Simulation summary

Compound  Space group  Case  Method  Remark  Formation energy with the Fermi level at midgap [eV]
orthorhombic YBO2Se  Cmc2_1, orthorhombic  N substitutional on O, under growth conditions most conducive to the defect, on the 4a site at (0, 0.03, 0.08)  r2SCAN with HSE06 band edges  -  0.90
orthorhombic ordered Ba0.5Ca0.5O  Pnma, orthorhombic  La substitutional on Ba, in the growth regime where the defect forms most readily  r2SCAN with HSE06 band edges  further charges may be stable  -0.86
Ba3SrSb2O9  P-1  Ba on Sr's site, site 1b at 0 0 0.5, in the growth that favours it most  r2SCAN with HSE06 band edges  further charges may be stable  0.25
LaNbO4  I41/a  Ti on Nb's site, in the growth that favours it most  r2SCAN with HSE06 band edges  further charges may be stable  0.13
cubic indium oxide  -  interstitial Cr atom, in the growth regime where the defect forms most readily  r2SCAN with HSE06 band edges  further charges may be stable  -0.94
orthorhombic AgVO3·H2O  Pnma, orthorhombic  Si substitutional on vanadium, in the growth regime where the defect forms most readily  r2SCAN+rVV10 with HSE06 band edges  further charges may be stable  1.67
Ba4Nb2O9  P63/m  Ti on Nb's site, in the growth that favours it most  r2SCAN with HSE06 band edges  -  0.24
Li6NBr3  Ibca  S on N's site, site 8a at 0 0 0, in the growth that favours it most  r2SCAN with HSE06 band edges  -  -0.12
Ba6SnNb4O18  R-3m  Nb on Sn's site, in the growth that favours it most  r2SCAN with HSE06 band edges  further charges may be stable  -0.85
melilite-type ZnBa2Ge2O7  -  Sb substitutional on Ge, in the growth regime where the defect forms most readily  r2SCAN with HSE06 band edges  -  0.83
Ba2ScSbO6  Fm-3m  Ba on Sc's site, in the growth that favours it most  r2SCAN with HSE06 band edges  further charges may be stable  1.53
rhombohedral SnCdF6  R-3, rhombohedral  Sb substitutional on Sn, in the growth regime where the defect forms most readily  r2SCAN with HSE06 band edges  -  -1.06